Relaxed structures from a DFT study of these cases:
- an O vacancy with added NH near the interface of orthorhombic HfO2(100) on amorphous SiO2
- an O vacancy near the interface of orthorhombic HfO2(100) on amorphous SiO2

They can include metastable forms and reference structures, such as a clean host or a free molecule. Learned potentials proposed many of the starting structures, and made any amorphous part.

A periodic cell (HHf50NO173Si37, charge +2), relaxed in HSE06:
262
Lattice="11.2608 0 0 0.0512 11.2991 0 0 0 25.829" pbc="T T T"
O 9.63 7.959 0.02
O 11.173 10.214 0.036
O 6.717 1.051 0.157
O 2.849 6.006 0.166
O 4.928 7.646 0.211
O 9.27 1.873 0.289
O 0.313 6.736 0.338
O 7.228 8.824 0.264
O 2.447 10.911 0.389
O 4.854 4.108 0.454
Hf 2.417 1.814 0.919
Hf 9.078 4.081 0.935
Hf 1.075 4.922 0.919
Hf 3.541 9.279 1.075
Hf 4.616 5.869 1.245
Hf 11.251 8.556 1.174
Hf 6.814 10.659 1.256
Hf 10.433 0.583 1.424
Hf 5.892 2.755 1.358
Hf 8.19 7.356 1.394
O 4.231 1.561 1.792
O 10.867 3.666 1.848
O 8.768 10.674 1.762
O 6.545 6.153 1.882
O 1.847 8.406 1.904
O 7.691 3.287 2.425
O 2.029 3.369 2.423
O 5.328 10.036 2.416
O 0.952 1.063 2.468
O 9.895 7.873 2.548
O 8.86 5.559 2.569
O 4.157 7.864 2.633
O 6.486 0.982 2.731
O 3.272 5.543 2.665
O 11.004 10.163 2.686
O 0.743 6.077 2.95
O 7.488 8.61 2.993
O 9.786 1.583 3.128
O 5.322 3.907 3.073
O 3.023 10.647 3.051
Hf 4.605 0.478 3.588
Hf 0.281 2.796 3.591
Hf 7.039 5.05 3.618
Hf 2.421 7.263 3.58
Hf 9.247 9.622 3.693
Hf 5.634 8.529 3.94
Hf 7.944 1.763 4.008
Hf 3.436 4.012 3.98
Hf 10.275 6.242 3.982
Hf 1.266 10.802 3.982
O 3.488 1.914 4.481
O 10.315 4.178 4.525
O 5.821 6.466 4.478
O 1.259 8.713 4.509
O 8.094 11.016 4.553
O 9.55 8.035 5.032
O 5.056 10.285 5.03
O 0.521 1.252 5.072
O 7.305 3.509 5.06
O 2.756 5.764 5.096
O 1.68 3.5 5.189
O 8.443 5.766 5.18
O 3.94 8.018 5.235
O 6.179 1.248 5.306
O 10.685 10.3 5.294
O 4.67 4.201 5.718
O 0.17 6.466 5.725
O 6.936 8.762 5.676
O 9.144 1.96 5.8
O 2.445 11 5.756
Hf 9.092 4.024 6.238
Hf 4.58 6.278 6.217
Hf 0.094 8.547 6.241
Hf 2.31 1.755 6.25
Hf 6.845 10.802 6.253
Hf 8.101 7.36 6.533
Hf 10.343 0.568 6.639
Hf 5.857 2.818 6.611
Hf 1.384 5.071 6.597
Hf 3.643 9.595 6.583
O 6.411 6.179 7.104
O 1.93 8.45 7.116
O 4.141 1.671 7.168
O 10.908 3.905 7.18
O 8.65 10.743 7.218
O 3.168 5.596 7.645
O 9.868 7.896 7.602
O 0.862 1.086 7.699
O 7.64 3.377 7.713
O 5.403 10.149 7.652
O 2.013 3.337 7.837
O 8.762 5.614 7.774
O 4.288 7.895 7.829
O 6.512 1.095 7.949
O 11.021 10.141 7.897
O 0.796 6.192 8.337
O 7.518 8.478 8.312
O 5.3 3.904 8.388
O 3.076 10.683 8.414
O 9.757 1.659 8.524
Hf 2.526 7.365 8.813
Hf 4.728 0.569 8.909
Hf 0.215 2.822 8.885
Hf 6.943 5.164 8.853
Hf 9.208 9.623 8.867
Hf 10.181 6.296 9.081
Hf 3.477 3.986 9.208
Hf 5.697 8.61 9.234
Hf 1.25 10.772 9.237
Hf 7.851 1.928 9.3
O 5.691 6.528 9.688
O 1.287 8.714 9.664
O 3.548 1.934 9.831
O 10.313 4.263 9.804
O 9.597 8.016 10.129
O 8.318 11.191 10.076
O 2.761 5.751 10.167
O 0.54 1.218 10.346
O 8.408 5.868 10.339
O 5.223 10.375 10.284
O 1.678 3.455 10.443
O 7.229 3.696 10.401
O 3.898 8.11 10.524
O 10.75 10.223 10.488
O 6.163 1.373 10.58
O 7.077 8.925 10.86
O 4.58 4.217 11.05
O 11.281 6.444 11
O 8.93 2.193 11.155
O 2.463 10.946 11.153
Hf 10.02 0.584 11.435
Hf 4.447 6.312 11.418
Hf 0.129 8.448 11.364
Hf 2.37 1.654 11.51
Hf 9.039 4.229 11.499
Hf 1.285 5.076 11.597
Hf 6.777 10.876 11.571
Hf 8.193 7.466 11.71
Hf 5.941 3.014 12.09
O 6.371 6.316 12.126
Hf 3.438 9.456 12.245
O 10.941 3.731 12.284
O 1.788 8.38 12.278
O 3.978 1.443 12.737
O 2.735 6.04 12.673
O 9.772 8.341 12.709
O 8.931 10.716 12.731
O 8.867 5.815 12.936
O 5.188 10.453 13.034
O 10.948 0.905 13.119
O 6.458 1.207 13.113
O 2.239 3.494 13.097
N 0.889 1.601 13.21
O 7.559 3.835 13.176
O 4.61 7.677 13.166
O 7.259 8.298 13.383
Si 6.122 7.208 13.529
Si 0.554 3.383 13.633
O 4.856 3.75 13.647
Si 5.037 0.645 13.716
Si 9.661 9.619 13.75
O 0.724 5.215 13.793
H 1.379 1.175 14.003
O 2.679 9.959 14.038
Si 7.904 5.175 14.124
O 11.28 9.643 14.065
Si 2.044 6.124 14.19
Si 3.418 3.772 14.313
O 6.59 6.057 14.591
Si 1.463 9.176 14.747
O 1.676 7.542 14.789
O 11.062 3.082 14.992
O 3.038 5.181 15.043
O 8.838 9.579 15.113
O 4.839 0.868 15.311
O 2.965 2.576 15.323
O 8.792 5.072 15.458
O 0.32 0.553 15.942
Si 10.978 2.018 16.201
Si 4.136 1.999 16.294
O 1.383 9.546 16.325
O 9.563 7.458 16.419
O 9.418 1.818 16.541
O 5.024 3.349 16.506
Si 9.046 8.989 16.611
Si 9.404 5.88 16.744
Si 0.396 10.613 17.013
O 10.779 5.144 17.169
O 7.433 3.282 17.301
O 10.206 9.91 17.268
O 0.521 2.73 17.403
O 7.64 9.075 17.43
O 3.662 1.511 17.762
Si 8.607 2.34 17.834
Si 5.975 3.754 17.756
O 8.52 5.749 18.061
Si 11.017 3.906 18.205
O 6.004 5.312 18.203
O 0.9 11.24 18.413
O 7.971 1.084 18.604
O 9.631 3.227 18.729
Si 6.979 8.95 18.928
O 5.503 2.844 18.994
Si 7.28 5.917 19.047
O 5.362 9.056 19.16
Si 4.204 1.93 19.266
O 0.674 4.331 19.421
O 7.276 7.463 19.456
O 1.244 6.913 19.693
O 7.687 10.073 19.841
O 9.959 0.033 19.904
Si 8.382 0.197 19.887
Si 0.283 10.932 19.884
O 4.652 0.604 20.044
O 0.416 9.348 20.031
O 3.247 2.734 20.313
O 7.454 5.075 20.406
Si 1.169 5.467 20.41
O 2.977 8.803 20.397
Si 1.458 8.265 20.557
Si 4.584 8.82 20.584
O 2.647 5.165 20.947
O 0.95 0.422 21.083
O 8.007 1.011 21.204
O 5.079 4.346 21.212
O 5.061 7.468 21.337
Si 3.555 3.931 21.398
Si 4.653 0.242 21.629
O 5.011 9.97 21.642
Si 6.575 4.65 21.691
O 0.173 5.537 21.683
O 0.999 7.98 22.09
O 3.234 0.514 22.294
O 7.231 3.322 22.307
O 5.733 1.122 22.443
Si 7.229 1.72 22.387
Si 1.657 0.664 22.5
O 6.469 5.832 22.795
Si 0.412 6.654 22.825
Si 5.409 7.053 22.859
O 3.336 3.653 22.986
O 1.341 2.124 23.127
O 1.252 10.879 23.635
O 4.064 6.687 23.663
O 10.313 6.763 23.678
O 6.12 8.261 23.703
O 8.05 1.388 23.751
O 1.575 6.252 23.855
Si 2.482 2.825 24.08
Si 2.796 6.957 24.651
O 3.292 1.722 24.923
Si 7.901 1.893 25.245
O 2.628 8.478 25.173
Si 5.856 8.683 25.214
Si 1.155 11.055 25.217
Si 10.124 6.411 25.253
O 1.864 3.554 25.457
O 10.623 4.758 25.497
O 7.411 3.388 25.627
O 5.193 10.099 25.64
O 0.591 1.214 25.765
O 8.59 5.862 25.811

A periodic cell (HHf50NO173Si37, charge +2), relaxed in HSE06:
262
Lattice="11.2608 0 0 0.0512 11.2991 0 0 0 25.829" pbc="T T T"
O 9.629 7.954 0.018
O 11.171 10.21 0.034
O 6.718 1.045 0.153
O 2.848 6.005 0.156
O 4.928 7.643 0.204
O 9.27 1.867 0.284
O 0.315 6.732 0.332
O 7.227 8.82 0.263
O 2.445 10.909 0.389
O 4.852 4.103 0.456
Hf 2.416 1.809 0.921
Hf 9.079 4.074 0.933
Hf 1.074 4.921 0.925
Hf 3.539 9.278 1.077
Hf 4.613 5.867 1.238
Hf 11.252 8.55 1.17
Hf 6.814 10.655 1.255
Hf 10.431 0.577 1.423
Hf 5.891 2.748 1.357
Hf 8.189 7.348 1.391
O 4.231 1.552 1.791
O 10.867 3.657 1.849
O 8.768 10.667 1.76
O 6.544 6.143 1.879
O 1.847 8.397 1.903
O 7.692 3.277 2.424
O 2.027 3.358 2.429
O 5.33 10.026 2.415
O 0.951 1.054 2.467
O 9.897 7.862 2.544
O 8.859 5.549 2.564
O 4.158 7.852 2.626
O 6.485 0.974 2.73
O 3.271 5.53 2.658
O 11.003 10.155 2.681
O 0.744 6.064 2.943
O 7.489 8.598 2.99
O 3.024 10.635 3.044
O 9.785 1.574 3.129
O 5.323 3.892 3.076
Hf 4.604 0.468 3.586
Hf 0.281 2.785 3.592
Hf 7.038 5.038 3.614
Hf 2.423 7.252 3.576
Hf 9.249 9.611 3.689
Hf 5.635 8.517 3.934
Hf 7.942 1.754 4.009
Hf 3.436 3.999 3.978
Hf 10.275 6.23 3.978
Hf 1.265 10.792 3.978
O 3.486 1.902 4.478
O 10.318 4.166 4.529
O 5.82 6.455 4.473
O 1.258 8.701 4.502
O 8.094 11.005 4.549
O 9.55 8.022 5.026
O 5.058 10.273 5.027
O 0.52 1.24 5.07
O 7.304 3.499 5.062
O 2.756 5.75 5.094
O 1.681 3.483 5.195
O 8.444 5.753 5.172
O 3.937 8.004 5.222
O 6.182 1.237 5.308
O 10.684 10.289 5.286
O 4.668 4.188 5.716
O 0.173 6.451 5.715
O 6.936 8.749 5.669
O 2.444 10.988 5.748
O 9.143 1.948 5.804
Hf 9.09 4.012 6.239
Hf 4.581 6.266 6.211
Hf 0.095 8.532 6.233
Hf 6.85 10.79 6.247
Hf 2.31 1.739 6.252
Hf 8.098 7.342 6.525
Hf 10.341 0.555 6.636
Hf 5.851 2.808 6.614
Hf 1.381 5.055 6.595
Hf 3.646 9.581 6.573
O 6.413 6.156 7.091
O 1.932 8.443 7.109
O 4.145 1.651 7.159
O 10.902 3.894 7.193
O 8.65 10.728 7.214
O 3.171 5.579 7.645
O 9.869 7.875 7.593
O 5.41 10.135 7.65
O 0.857 1.073 7.695
O 7.638 3.36 7.72
O 8.758 5.595 7.767
O 4.295 7.88 7.811
O 2.007 3.326 7.855
O 11.021 10.115 7.875
O 6.517 1.083 7.955
O 0.798 6.182 8.314
O 7.521 8.459 8.297
O 5.29 3.894 8.39
O 3.083 10.672 8.39
O 9.756 1.635 8.549
Hf 6.943 5.148 8.85
Hf 2.534 7.345 8.804
Hf 4.74 0.549 8.898
Hf 0.212 2.815 8.903
Hf 9.21 9.589 8.851
Hf 10.189 6.268 9.073
Hf 3.462 3.997 9.22
Hf 5.7 8.603 9.225
Hf 1.252 10.737 9.205
Hf 7.841 1.927 9.315
O 5.707 6.525 9.666
O 1.298 8.692 9.656
O 3.561 1.927 9.805
O 10.288 4.23 9.82
O 9.602 7.99 10.119
O 8.321 11.179 10.076
O 2.757 5.757 10.181
O 0.54 1.187 10.33
O 8.405 5.856 10.337
O 5.222 10.366 10.291
O 7.224 3.688 10.418
O 1.678 3.444 10.5
O 3.907 8.11 10.492
O 10.755 10.176 10.456
O 6.165 1.362 10.597
O 7.09 8.927 10.84
O 0.035 6.419 10.934
O 4.589 4.218 11.039
O 2.483 10.918 11.078
O 8.937 2.183 11.172
Hf 9.989 0.532 11.356
Hf 2.389 1.609 11.43
Hf 4.466 6.322 11.399
Hf 0.151 8.396 11.359
Hf 9.019 4.22 11.503
Hf 6.772 10.868 11.59
Hf 1.302 5.121 11.71
Hf 8.209 7.47 11.696
Hf 5.891 3.033 12.134
O 6.378 6.348 12.122
Hf 3.451 9.456 12.222
O 1.825 8.335 12.272
O 10.937 3.689 12.358
O 3.94 1.46 12.727
O 2.903 5.977 12.708
O 9.79 8.355 12.691
O 8.921 10.708 12.715
O 8.85 5.816 12.929
O 5.175 10.475 13.032
O 10.942 0.735 13.072
O 6.42 1.233 13.139
O 4.633 7.76 13.129
N 0.927 1.354 13.166
O 2.085 3.522 13.198
O 7.502 3.861 13.194
O 7.278 8.339 13.361
Si 0.523 3.016 13.546
Si 6.129 7.263 13.511
O 0.676 5.739 13.584
Si 4.996 0.662 13.72
O 4.735 3.77 13.661
Si 9.681 9.624 13.746
H 1.43 0.882 13.925
O 2.636 10.117 13.955
Si 7.878 5.204 14.123
O 11.292 9.598 14.114
Si 2.071 6.285 14.153
Si 3.312 3.829 14.375
O 6.577 6.113 14.584
Si 1.525 9.269 14.766
O 1.974 7.705 14.852
O 11.106 3.051 14.952
O 2.876 5.216 15.087
O 8.847 9.603 15.106
O 4.788 0.885 15.313
O 2.914 2.601 15.369
O 8.761 5.081 15.458
O 0.285 0.572 15.942
Si 10.975 2.041 16.214
Si 4.105 2.02 16.306
O 1.453 9.65 16.342
O 9.547 7.468 16.406
O 9.408 1.885 16.524
O 5.005 3.365 16.515
Si 9.05 9.003 16.601
Si 9.385 5.893 16.735
Si 0.397 10.646 17.026
O 10.76 5.156 17.156
O 7.416 3.3 17.316
O 10.227 9.901 17.264
O 0.517 2.763 17.399
O 7.646 9.1 17.425
O 3.647 1.525 17.777
Si 8.6 2.369 17.836
Si 5.955 3.772 17.765
O 8.507 5.762 18.056
Si 11.009 3.935 18.205
O 5.988 5.33 18.209
O 0.812 0.003 18.424
O 7.994 1.089 18.586
O 9.629 3.247 18.735
Si 6.975 8.966 18.92
O 5.49 2.859 19.004
Si 7.27 5.934 19.046
O 5.357 9.068 19.152
Si 4.194 1.942 19.278
O 0.674 4.358 19.413
O 7.275 7.481 19.448
O 1.257 6.932 19.692
O 7.67 10.092 19.838
O 9.944 0.025 19.945
Si 8.372 0.212 19.887
Si 0.273 10.954 19.895
O 0.435 9.369 20.008
O 4.648 0.616 20.051
O 3.24 2.743 20.329
O 7.446 5.092 20.405
Si 1.172 5.487 20.409
O 2.982 8.822 20.411
Si 1.462 8.284 20.556
Si 4.59 8.834 20.583
O 2.643 5.176 20.956
O 0.945 0.438 21.093
O 7.978 1.045 21.185
O 5.075 4.36 21.22
O 5.067 7.48 21.331
Si 3.551 3.943 21.41
Si 4.653 0.251 21.635
O 5.025 9.982 21.64
Si 6.571 4.666 21.694
O 0.166 5.557 21.673
O 0.98 8.003 22.083
O 3.232 0.509 22.3
O 7.227 3.34 22.315
Si 7.218 1.739 22.388
Si 1.657 0.67 22.507
O 5.723 1.141 22.452
O 6.47 5.847 22.796
Si 0.405 6.671 22.819
Si 5.409 7.067 22.855
O 3.336 3.665 22.998
O 1.344 2.13 23.135
O 1.248 10.881 23.636
O 8.048 1.393 23.743
O 4.062 6.699 23.654
O 10.308 6.764 23.676
O 6.118 8.274 23.699
O 1.574 6.268 23.842
Si 2.485 2.829 24.088
Si 2.794 6.963 24.645
O 3.295 1.722 24.926
Si 7.9 1.889 25.241
O 2.625 8.481 25.173
Si 5.855 8.685 25.213
Si 1.152 11.052 25.218
Si 10.124 6.406 25.251
O 1.866 3.551 25.466
O 10.624 4.754 25.498
O 7.409 3.383 25.627
O 5.192 10.099 25.642
O 0.589 1.211 25.766
O 8.59 5.855 25.806

A periodic cell (HHf50NO173Si37), relaxed in HSE06:
262
Lattice="11.2608 0 0 0.0512 11.2991 0 0 0 25.829" pbc="T T T"
O 9.643 7.974 0.021
O 11.167 10.219 0.037
O 6.715 1.075 0.145
O 2.872 6.013 0.16
O 4.937 7.641 0.219
O 9.273 1.904 0.288
O 0.338 6.764 0.33
O 7.237 8.843 0.268
O 4.869 4.146 0.424
O 2.446 10.92 0.388
Hf 2.398 1.833 0.945
Hf 9.076 4.113 0.948
Hf 1.089 4.958 0.958
Hf 3.547 9.298 1.096
Hf 11.252 8.573 1.194
Hf 4.618 5.874 1.287
Hf 6.808 10.684 1.258
Hf 10.422 0.606 1.43
Hf 5.879 2.789 1.352
Hf 8.193 7.377 1.406
O 8.757 10.704 1.75
O 4.222 1.6 1.784
O 10.866 3.696 1.844
O 6.552 6.185 1.881
O 1.853 8.426 1.899
O 0.942 1.087 2.447
O 7.671 3.318 2.416
O 2.013 3.388 2.431
O 5.318 10.049 2.401
O 8.855 5.586 2.572
O 4.152 7.873 2.643
O 9.889 7.899 2.558
O 6.463 1.011 2.716
O 3.212 5.56 2.655
O 10.993 10.188 2.671
O 0.722 6.112 2.943
O 5.294 3.99 3.031
O 7.481 8.634 2.988
O 3.02 10.675 3.017
O 9.768 1.618 3.107
Hf 4.596 0.505 3.597
Hf 0.262 2.831 3.605
Hf 7.032 5.088 3.638
Hf 2.417 7.288 3.609
Hf 9.241 9.652 3.708
Hf 7.921 1.801 4.011
Hf 3.422 4.048 4.007
Hf 10.266 6.27 4.011
Hf 5.635 8.549 3.959
Hf 1.262 10.827 3.974
O 3.486 1.956 4.457
O 10.303 4.215 4.516
O 5.807 6.492 4.479
O 1.252 8.744 4.501
O 8.07 11.05 4.523
O 0.512 1.276 5.016
O 7.276 3.548 5.048
O 9.533 8.067 5.046
O 5.047 10.309 5.012
O 2.742 5.794 5.107
O 1.672 3.527 5.206
O 8.438 5.797 5.196
O 3.929 8.041 5.238
O 10.677 10.33 5.244
O 6.158 1.286 5.298
O 9.129 2.012 5.748
O 4.656 4.24 5.713
O 0.175 6.503 5.718
O 6.924 8.784 5.675
O 2.457 11.037 5.71
Hf 2.295 1.783 6.26
Hf 9.069 4.06 6.275
Hf 4.555 6.311 6.261
Hf 0.073 8.588 6.252
Hf 6.825 10.842 6.262
Hf 10.321 0.618 6.597
Hf 5.834 2.857 6.645
Hf 1.357 5.101 6.642
Hf 8.084 7.388 6.58
Hf 3.633 9.628 6.599
O 6.399 6.195 7.104
O 1.912 8.505 7.124
O 4.114 1.723 7.169
O 10.896 3.948 7.158
O 8.641 10.774 7.156
O 0.83 1.123 7.584
O 9.863 7.918 7.625
O 5.391 10.19 7.631
O 7.609 3.413 7.699
O 3.143 5.629 7.672
O 8.745 5.651 7.808
O 4.261 7.93 7.835
O 11 10.163 7.796
O 6.496 1.142 7.936
O 1.983 3.367 7.9
O 0.767 6.225 8.333
O 7.501 8.516 8.32
O 9.738 1.722 8.41
O 5.243 3.93 8.407
O 3.063 10.763 8.356
Hf 4.721 0.622 8.925
Hf 0.184 2.856 8.918
Hf 6.925 5.178 8.884
Hf 2.496 7.386 8.854
Hf 9.193 9.685 8.852
Hf 1.216 10.776 9.139
Hf 10.17 6.374 9.159
Hf 7.897 1.897 9.323
Hf 3.418 4.005 9.319
Hf 5.681 8.655 9.267
O 1.213 8.722 9.643
O 5.683 6.561 9.67
O 10.273 4.308 9.803
O 3.521 1.944 9.936
O 8.226 11.193 9.927
O 0.615 1.214 10.102
O 2.726 5.797 10.231
O 9.557 8.116 10.208
O 5.138 10.415 10.221
O 10.667 10.319 10.329
O 7.278 3.682 10.388
O 8.382 5.926 10.366
O 3.87 8.148 10.503
O 6.156 1.435 10.589
O 1.604 3.514 10.588
O 6.962 8.899 10.942
O 4.633 4.271 11.029
O 11.263 6.511 10.989
O 9.111 2.177 11.123
O 2.28 10.815 11.09
Hf 4.45 6.362 11.408
Hf 0.113 8.602 11.406
Hf 2.173 1.551 11.478
Hf 9.019 4.234 11.467
Hf 9.935 0.391 11.648
Hf 6.7 10.91 11.635
Hf 1.246 5.234 11.83
Hf 8.195 7.506 11.804
Hf 5.9 3.032 12.084
O 6.363 6.304 12.137
O 1.811 8.195 12.264
Hf 3.34 9.446 12.257
O 10.839 3.93 12.469
O 8.427 11.013 12.554
N 0.313 1.349 12.757
O 3.013 5.799 12.8
O 3.473 1.045 12.927
O 8.767 5.756 12.947
O 9.862 8.094 12.855
O 10.938 10.214 12.892
O 5.14 10.359 13.041
O 6.085 1.25 13.094
O 4.616 7.705 13.129
O 1.921 3.334 13.229
O 7.47 3.764 13.203
Si 0.314 2.884 13.444
H 0.569 0.649 13.453
Si 6.089 7.177 13.545
O 7.276 8.216 13.514
O 4.567 3.432 13.57
Si 4.775 0.518 13.742
O 0.809 5.833 13.747
Si 10.289 9.194 13.985
Si 7.813 5.117 14.116
O 2.675 9.864 14.115
Si 2.285 6.122 14.287
Si 3.184 3.532 14.351
O 6.475 5.964 14.591
O 0.304 8.681 14.813
O 11.09 2.826 14.94
O 2.553 7.443 15.15
Si 1.878 8.918 15.132
O 9.164 9.56 15.086
O 2.917 4.904 15.151
O 4.742 0.681 15.369
O 2.848 2.365 15.431
O 8.704 4.984 15.453
O 0.383 0.356 15.947
Si 11.051 1.832 16.21
Si 4.082 1.837 16.328
O 9.503 7.351 16.443
O 5.024 3.163 16.498
O 9.489 1.629 16.569
Si 9.19 8.937 16.595
O 1.806 9.552 16.641
Si 9.388 5.765 16.707
O 10.776 5.015 17.072
Si 0.576 10.491 17.102
O 7.455 3.1 17.273
O 10.426 9.697 17.339
O 0.559 2.633 17.379
O 7.769 9.147 17.397
Si 5.996 3.601 17.71
O 3.654 1.405 17.836
Si 8.65 2.195 17.822
Si 11.031 3.818 18.146
O 6.047 5.173 18.121
O 8.579 5.57 18.073
O 0.909 11.294 18.468
O 8.019 0.962 18.634
O 9.667 3.111 18.698
Si 7.055 8.914 18.862
O 5.526 2.767 19.007
Si 7.293 5.815 18.975
O 5.442 9.059 19.15
Si 4.223 1.866 19.302
O 7.283 7.384 19.269
O 0.643 4.321 19.374
O 1.266 6.892 19.678
Si 8.415 0.099 19.935
O 7.772 9.948 19.876
Si 0.328 10.932 19.932
O 0.531 9.353 20.043
O 10.042 11.262 20.012
O 4.686 0.559 20.104
O 3.27 2.678 20.349
O 7.435 5.071 20.393
Si 1.155 5.438 20.38
O 3.066 8.724 20.385
Si 1.533 8.229 20.551
Si 4.672 8.79 20.575
O 2.627 5.109 20.916
O 0.986 0.447 21.114
O 7.976 0.916 21.231
O 5.068 4.346 21.199
O 5.176 7.445 21.324
Si 3.553 3.904 21.406
Si 4.675 0.197 21.683
Si 6.568 4.627 21.676
O 0.178 5.529 21.668
O 5.051 9.928 21.667
O 1.056 7.949 22.077
O 7.225 3.279 22.249
O 3.255 0.457 22.344
Si 7.233 1.684 22.401
Si 1.683 0.665 22.538
O 5.74 1.085 22.508
O 6.483 5.783 22.809
Si 0.445 6.636 22.822
Si 5.452 7.032 22.867
O 3.35 3.662 23
O 1.373 2.135 23.139
O 4.078 6.7 23.632
O 1.24 10.882 23.648
O 10.348 6.774 23.675
O 6.161 8.229 23.723
O 8.078 1.409 23.757
O 1.609 6.234 23.847
Si 2.498 2.844 24.111
Si 2.821 6.962 24.651
O 3.302 1.736 24.942
O 2.653 8.484 25.158
Si 5.864 8.678 25.228
Si 1.148 11.063 25.233
Si 7.905 1.92 25.252
Si 10.143 6.432 25.259
O 1.868 3.571 25.477
O 10.635 4.786 25.509
O 7.415 3.416 25.614
O 5.197 10.099 25.623
O 0.584 1.227 25.755
O 8.6 5.885 25.805
